Calculations on the product complex of the gas-phase ligand exchange Rh(hfac)(CO)2 + SiH2Cl2 → RhCl(CO)2 + SiH2ClOC(CF3)(CHC(CF3)(O)) (singlet; hfac: hexafluoroacetylacetonate) with ωB97X-D3(BJ) yield a d(Rh–O) for the bond broken by the reaction of 3.74 Å, a Mayer bond order of the Rh–O bond broken in the reaction of 0.00, a d(Si–Cl) for the bond broken by the reaction of 2.66 Å, a Mayer bond order of the Si–Cl bond broken in the reaction of 0.36, a r(Rh–Cl) for the bond made in the reaction of 2.35 Å and a MBO(Rh–Cl) for the bond formed during the reaction of 0.55. With ωB97X-D3(BJ), we obtain for the product complex of the gas-phase protolysis Rh(C2H4)2(acac) + N2H4 → Rh(NH2NH)(C2H4)2 + Hacac (singlet; Hacac: acetylacetone (enol), acac: acetylacetonate) a d(Rh–O) for the bond broken by the reaction of 3.83 Å, a Mayer bond order of the Rh–O bond broken in the reaction of 0.00, a d(H–N) for the bond broken by the reaction of 3.98 Å, a Mayer bond order of the H–N bond broken in the reaction of 0.00, a r(Rh–N) for the bond made in the reaction of 2.01 Å and a MBO(Rh–N) for the bond formed during the reaction of 1.25.